Computed values

thermal ALD of Ru on the Ru(10-11) surface from bis(cyclopentadienyl)ruthenium and O3, doses: 10 Pa for 2 s then 100 Pa for 10 s, with 5 s purges by a mean-field microkinetic model on r2SCAN+rVV10//rev-vdW-DF2 (worse than guessing on published processes) (remark: this model missed its lab check; the model has no sink for the precursor's carbon, so any that stays limits growth; saturation is unsure, as dense layers rebuild the surface; no growth of Ru, with solid RuO2 favoured; that may be false, as this functional puts deposition too far uphill; a gap in growth may be false, as a full layer can jam in the model) → net Ru atom uptake per ALD cycle at 300 °C 0.00 atoms/nm²